Simulation summary

Within PBE+D3(BJ), ZrSnS2Se2 (Pm) (+1.2% biaxial strain in the (100) plane) (remark: doubtful) is found to have a relative change in the (100) interplanar spacing of -1.312 %.
Within EAM (force field), Fe3Co2Pd2 (R3m, #160) is found to have a C44 of 44.58 GPa, a Hill-averaged Poisson ratio of 0.359, a polycrystalline P-wave velocity of 4.904 km/s, an isotropic aggregate VS of 2.297 km/s and an elastic Debye temperature θD of 331.4 K.
Within MACE-MPA-0 (machine-learned potential), alpha-Pt2Si (ε_biax = +3.6% in the (110) plane) (remark: doubtful) is found to have a strain energy of 27.19 meV/atom and a mean in-plane stress (negative in compression) of 7.980 GPa.
Within DFT-PBEsol, a sheet of Hf2TaS2Se4 is found to have a WF of 5.05 eV.
TiNbAlC (P-3m1) was studied in DFT-PBEsol, where its DOS near EF (about ±0.2 eV) equals 0.303 states/eV per atom.
CuInAl (Amm2, #38) was studied in DFT-PBE, where its DOS near EF (about ±0.4 eV) equals 0.347 states/eV per atom.
InSbPAs (Pmm2, #25) was studied in DFT-PBEsol, where its density equals 6.356 g/cm³, its average distance from each atom to its closest neighbor equals 2.706 Å, its length of lattice vector a equals 3.959 Å, its lattice parameter b equals 5.556 Å, its unit-cell parameter c equals 4.067 Å and its average distance from the Sb site to its 4 nearest neighbors equals 2.736 Å.
Experiment gives CoSbS (Pbca) a band gap of 0.69 eV (undoped, from high-temperature resistivity, Arrhenius fit of resistivity). CoSbS (P2_13, #198) (ε_biax = -2.4% in the (001) plane) was studied in PBE0, where its calculated minimum direct band gap equals 2.193 eV.